Computed values

r2SCAN+rVV10 gives a (010)-oriented surface of barium yttrium copper selenide (BaYCuSe₃) (Cmcm, no. 63) (a half-occupied layer of Ba termination above a half-occupied layer of Ba and 2 Se, from the bulk band edges) a conduction band minimum below the vacuum level of 1.0 eV. HSE06 gives the (001) surface of Ca2SnO2S2 (C2/m) (ending in S over Ca, from the bulk band edges) a conduction band minimum below the vacuum level of 2.1 eV. r2SCAN+rVV10 gives a (010)-oriented surface of gallium aluminum telluride (GaAlTe₃) (Cc, no. 9) (AlTe₂ termination above Te, from the bulk band edges) a conduction band minimum below the vacuum level of 4.1 eV. r2SCAN gives the (11-20) surface of Sr7Hf(BO3)6 (R-3) (ending in O over half a plane of Sr and Sr, from the bulk band edges) a conduction band minimum below the vacuum level of -0.6 eV. r2SCAN gives a (213̄0)-oriented surface of stillwellite-type AsBBaO₅ (O (out of BaAsO) termination above O, BaAs (out of Ba₂BAs₂O), O, O (out of BO₂), O (out of BaAsO), O, BaBAs (out of Ba₂BAs₂O), BO (out of BO₂), 2 O, O, O, O, O, BO (out of BO₂) and BaAsO, from the bulk band edges) a conduction band minimum below the vacuum level of 2.6 eV. r2SCAN+rVV10 predicts that the (011) surface of Tl3PS4 (Pnma) (ending in S over Tl, from the bulk band edges) has a conduction band minimum below the vacuum level of 3.3 eV. HSE06 gives a (100)-oriented surface of ordered GeSe₀.₇₅S₀.₂₅ (Pmn2₁, no. 31) (Ge₂SeS termination above Ge₂Se₂, from the bulk band edges) a conduction band minimum below the vacuum level of 3.5 eV. HSE06 gives a (001)-oriented surface of strontium copper oxide (SrCu₂O₃) (Cmmm, no. 65) (a half-occupied layer of Sr termination above Cu₂O₃, from the bulk band edges) a conduction band minimum below the vacuum level of -0.4 eV. r2SCAN gives a (110)-oriented surface of CdGeN₂ (Pna2₁, no. 33) (CdN termination above Cd, from the bulk band edges) a conduction band minimum below the vacuum level of 4.0 eV. r2SCAN gives a (100)-oriented surface of rock-salt LaN (Fm3̄m, no. 225) (LaN termination above LaN, from the bulk band edges) a conduction band minimum below the vacuum level of 2.5 eV. HSE06 gives the (20-1) surface of beta-Ga2O3 (C2/m) (ending in Ga over O, from the bulk band edges) a conduction band minimum below the vacuum level of 5.0 eV. Measurements on Ga2O3 (C2/m) find an electron affinity of 4 eV (approximate). r2SCAN+rVV10 gives a (101̄1)-oriented surface of MnPSe₃ (R3̄, no. 148) (P termination above Se, from the bulk band edges) a conduction band minimum below the vacuum level of 4.2 eV. HSE06 gives a (112)-oriented surface of cristobalite-like GeSe₂ (I4̄2d, no. 122) (0.5 Se (out of 2 Se) termination above Ge, from the bulk band edges) a conduction band minimum below the vacuum level of 3.6 eV. HSE06 gives the (001) surface of NiV2Te2O10 (P-1) (ending in O over O and V, from the bulk band edges) a conduction band minimum below the vacuum level of 4.0 eV. r2SCAN predicts that a (001)-oriented surface of barium platinum sulfide (BaPt₂S₃) (P4₁2₁2, no. 92) (S (out of BaS₃) termination above 2 Pt, from the bulk band edges) has a conduction band minimum below the vacuum level of 4.4 eV. r2SCAN+rVV10 gives a (001)-oriented surface of Co(C₄H₆N₈)(N₃)₂ (P1̄, no. 2) (N termination above H, from the bulk band edges) a conduction band minimum below the vacuum level of 4.3 eV. r2SCAN predicts that the (0001) surface of Ba3YRu2O9 (P63/mmc) (ending in half a plane of Y over 3 O, from the bulk band edges) has a conduction band minimum below the vacuum level of 1.5 eV. HSE06 gives the (010) surface of MgTe2O5 (Pbcn) (ending in MgO3 over 2 Te, from the bulk band edges) a conduction band minimum below the vacuum level of 3.1 eV. r2SCAN+U+rVV10 gives a (100)-oriented surface of cesium iron chloride (CsFeCl₄) (Pnma, no. 62) (Cl termination above Cs, from the bulk band edges) a conduction band minimum below the vacuum level of 4.3 eV. r2SCAN+U gives a (210)-oriented surface of cesium nickel fluoride (Cs₃NiF₇) (P4/mbm, no. 127) (2 F termination above Cs, F, Cs, Ni (out of CsNiF), F and F, from the bulk band edges) a conduction band minimum below the vacuum level of 4.8 eV. r2SCAN predicts that the (21-34) surface of LuBi3O6 (R-3) (ending in O over O and Bi2O, from the bulk band edges) has a conduction band minimum below the vacuum level of 1.9 eV. HSE06 predicts that a (201)-oriented surface of As₂Se₂Te (C2/m, no. 12) (Se termination above Se and AsTe, from the bulk band edges) has a conduction band minimum below the vacuum level of 4.4 eV. HSE06 predicts that the (0001) surface of Ge3As2Te6 (R-3m) (ending in Te over As, from the bulk band edges) has a conduction band minimum below the vacuum level of 4.1 eV. r2SCAN gives a (010)-oriented surface of orthorhombic O₁₂Sc₂W₃ (4 O termination above W and 2 W, from the bulk band edges) a conduction band minimum below the vacuum level of 5.5 eV.